Calculated properties

crystal & system & theory & result \\
\hline
polar orthorhombic Hf0.5Zr0.5O2 with Si substituting for 6.25% of the cations & clamped to the polar phase's (111) plane at -1% biaxial strain, in its own lowest orientation, one quasi-random Hf15Zr15Si2O64 cell & r2SCAN+rVV10 & mean Bader charge on Si atoms 3.30 e; mean Bader charge on Hf atoms 2.73 e; mean Bader charge on Zr atoms 2.69 e; mean Bader charge on O atoms -1.37 e \\
t-phase (P42/nmc) ZrO2 with Si dopants on 6.25% of cation sites filling adjacent cation planes in turn, planes normal to b in the polar phase & stress-free, Zr30Si2O64 cell & r2SCAN+rVV10 & mean Bader charge on Si atoms 3.31 e; mean Bader charge on Zr atoms 2.70 e; mean Bader charge on O atoms -1.37 e \\
polar orthorhombic (Pca21) HfO2 with Si on 6.25% of the cation sites & clamped to the polar phase's (111) plane at +1% biaxial strain, in its own lowest orientation, one quasi-random Hf30Si2O64 cell & r2SCAN+rVV10 & mean Bader charge on Si atoms 3.30 e; mean Bader charge on Hf atoms 2.73 e; mean Bader charge on O atoms -1.38 e \\